First-principles data

We ran rev-vdW-DF2//r²SCAN+rVV10 on the reaction MoH(C5H5)2* + H2 → MoH2(C5H5)2* + H* (with that H on an atom that held the fragment) on TiN(111), with a full layer of O in the places of the next N, and H on one O in three, carrying the product of O-H* + MoCp2H2 → O-MoH(C5H5)2* + H2 (0.93 nm² cell) (remark: not checked against measurements; a structure isn't fully relaxed; the precursor's own reaction is doubtful; the reference surface relaxed to a lower form) and found that its transition-state energy relative to the adsorbed state is 0.99 eV and its saddle-point energy relative to the isolated reactants is 0.88 eV.

We ran rev-vdW-DF2//r²SCAN+rVV10 on the reaction [C6H5N]H* + Ru(EtCp)2 → [C6H5N]Ru(EtCp)* + EtCpH (Ru(EtCp)2 = bis(ethylcyclopentadienyl)ruthenium) at a full inhibitor layer of aniline (bound by aniline → C6H6N* + H*; 1.7 per nm²) on bare a-HfO₂ (1.19 nm² cell) (remark: not checked against measurements; crowded by its periodic images; one patch of a glass that a learned potential made) and found that its transition-state energy relative to the adsorbed state is 3.27 eV.

When the reaction O-H* + Ir(MeCp)(chd) → O-Ir(chd)* + MeCpH (Ir(MeCp)(chd) = (1,3-cyclohexadiene)(methylcyclopentadienyl)iridium) on OH-terminated amorphous SiO₂ (4.1 OH nm⁻²) (1.45 nm² cell) is calculated with rev-vdW-DF2//r²SCAN+rVV10 (remark: r2SCAN+rVV10 missed its lab check on barriers; a lower path may exist; one patch of a glass that a learned potential made; the slab has a lower form), the transition-state energy relative to the adsorbed state is 1.78 eV and the saddle-point energy relative to the isolated reactants is 0.77 eV.